r2SCAN+rVV10 run on originally bare a-HfO2 slab with 7.5 S atoms/nm² substituted on O sites, 1.20 nm² cell (remark: a rebuilt layer, which a real surface needn't reach; from a provisional projection; one patch of a glass that a learned potential made; the slab may be too thin) finished: mean S-Hf ICOHP (added S bonded to 2 Hf) = -5.36 eV, mean S-Hf bond order ICOBI (added S bonded to 2 Hf) = 1.00
LAK on r2SCAN geometries run on amorphous In-Zn oxide (In:Zn = 5:1), O atom (neighbours In at 2.12 Å (which has 5 O), In at 2.23 Å (6 O), In at 2.40 Å (6 O), In at 2.43 Å (6 O); 1.73 Å from the defect) at an O vacancy holding one H (charge +1; as H on metal; the missing O was bonded to 4 In; nearest metals In at 2.2 Å, In at 2.3 Å, In at 2.5 Å, In at 2.7 Å and Zn at 2.9 Å) (remark: such values missed their lab check; a learned potential made the glass; the sign means little, as η is near 1) finished: quadrupole coupling C_Q of ¹⁷O = 1.34 MHz, field-gradient asymmetry η = 0.63
r2SCAN+rVV10 run on Si(001)-(2×1)-Cl surface with the in-plane lattice strained +3.0% from its unstrained value, reaction GeH4(g) + Cl* → H* + GeH3Cl(g) (exchange with a surface group; the two bonds swap partners) at a surface Si atom, 2.51 nm² cell finished: length of the new H-Si bond in the product = 1.49 Å
PBEsol + Landauer transport run on substitutional Mn on Cu sites at the θ-CuAl2 (101)[010] symmetric tilt boundary, 1.08 solute atoms per nm² (remark: the same calculation in r2SCAN missed its lab check on pure metals' clean boundaries; a lower structure of the clean boundary exists; the solute hardly binds there; the solute's site lies off the boundary plane; what a magnetic solute adds depends strongly on the functional; the functionals differ on the solute's moment; may not be converged) finished: specific resistance of one spin channel alone (spin up) = 1.38 fΩ m², specific resistance of one spin channel alone (spin down) = 1.65 fΩ m²
r2SCAN meta-GGA run on interstitial O2 molecule in InGaZnO4 (amorphous), charge -2, as a peroxide ion, with O bonded to Zn at 2.00 Å, Ga at 2.01 Å, and O bonded to Ga at 2.12 Å, In at 2.33 Å, In at 2.38 Å (remark: a learned potential made the glass) finished: O-O bond length = 1.469 Å, highest harmonic wavenumber of the defect's atoms, with the host held = 894 cm-1, mean Bader charge of that O = -0.72 e
HSE06 on r2SCAN geometries run on amorphous In-Ga-Zn-O (In:Ga:Zn = 4:2:3), O atom (of a hydroxyl; neighbours In at 2.30 Å (which has 6 O), In at 2.33 Å (5 O), In at 2.33 Å (5 O); H at 0.971 Å; 0.97 Å from the defect) at interstitial H (charge -1; as a hydroxyl; nearest metals Zn at 2.5 Å, In at 2.7 Å, In at 2.7 Å, In at 2.9 Å and Ga at 3.1 Å) (remark: such values missed their lab check; a learned potential made the glass; it may ionize in a larger cell; metals trap two of the electrons, and in HSE06 such forms are almost never as stable as charge +1) finished: quadrupole coupling C_Q of ¹⁷O = -6.51 MHz, field-gradient asymmetry η = 0.46
r2SCAN on HSE06 geometries run on A-type La2O3, interstitial H atom (H(i)), charge 0, spin 1/2, about D3d symmetry (remark: this charge is never the stable one) finished: net spin on all the H atoms = 0.62 electrons, net spin on all the La atoms = 0.00 electrons, net spin on all the O atoms = 0.38 electrons
scalar-relativistic LDA run on free pair of neutral rhodium and bismuth atoms, lowest electronic state found, head-on collision, by centre-of-mass energy (remark: not checked against measurements; lacks spin-orbit coupling, which matters here) finished: distance of closest approach (at 1 eV) = 1.882 Å, distance of closest approach (at 3 eV) = 1.826 Å, distance of closest approach (at 10 eV) = 1.697 Å, distance of closest approach (at 30 eV) = 1.516 Å, distance of closest approach (at 100 eV) = 1.260 Å
optB88-vdW//r2SCAN+rVV10 run on bare (0001) face of ruthenium, reaction C2F3O2* → C2F3O* + O* at a full inhibitor layer of CF3COOH (bound by CF3COOH → C2O2F3* + ½ H2; 6.3 per nm²), 1.57 nm² cell (remark: r2SCAN+rVV10 missed its lab check on layers' densities and losses; the products may lie far above their lowest places) finished: reaction energy (to the adsorbed products) = 0.90 eV
RPBE//r2SCAN+rVV10 run on bare (110) face of molybdenum, reaction Hf(NMe2)4 → C8H23HfN4* + H* (by C-H scission; Hf(NMe2)4 = tetrakis(dimethylamido)hafnium), 1.12 nm² cell (remark: not checked against measurements) finished: reaction energy (from the separated reactants to the adsorbed products) = -0.60 eV
a collision-limit estimate on ωB97M(2)//PBE0-D3(BJ) run on the gas-phase reaction YCl2Br → YCl2 + Br (remark: not checked against measurements) finished: log10 of an upper bound on the high-pressure rate constant in s⁻¹ (200 °C) = -32.7, log10 of an upper bound on the high-pressure rate constant in s⁻¹ (300 °C) = -24.1, log10 of an upper bound on the high-pressure rate constant in s⁻¹ (400 °C) = -18.1
scalar-relativistic MP2 run on free pair of neutral neon and rhodium atoms, lowest electronic state found, relative to the separate atoms (remark: not checked against measurements) finished: interaction energy (1.3 Å apart) = 17.96 eV, interaction energy (1.4 Å apart) = 11.33 eV, interaction energy (1.5 Å apart) = 7.178 eV, interaction energy (2 Å apart) = 0.810 eV, interaction energy (2.2 Å apart) = 0.540 eV, interaction energy (2.4 Å apart) = 0.285 eV
DFT (PBEsol) run on α-PbO2-type TiO2 co-doped with 1 La on Ti sites and 1 Cl on O sites in 8 formula units, lowest arrangement found, stress-free (remark: the same calculation in r2SCAN+rVV10 missed its lab check; the α-PbO2-type cell is partly reconstructed; these methods wrongly put other TiO2 phases below rutile; the α-PbO2-type cell's phonons weren't tested) finished: energy relative to the rutile phase = 18.7 meV per formula unit
r2SCAN+rVV10 run on Lu-Nb co-doped Pbcn HfO2 (3.12 cat.% Lu, 3.12 cat.% Nb), stress-free, one quasi-random Hf30LuNbO64 cell (remark: not checked against measurements) finished: energy relative to the polar Pca21 phase = 64.1 meV per formula unit
CCSD(T)//PBE0-D3(BJ) run on gas-phase reaction Zn(C2H5)(acac) → Zn(C2H5) + acac, acac: acetylacetonate (remark: not checked against measurements) finished: reaction enthalpy at 298 K = 419.3 kJ/mol
DD-PBE0 run on oxygen vacancy in amorphous In–Ga–Zn–O (In:Ga:Zn = 3:1:1) (remark: a learned potential made the glass; not checked against measurements) finished: standard deviation over samples of the long-range migration barrier from the deepest site (charge +2) = 0.35 eV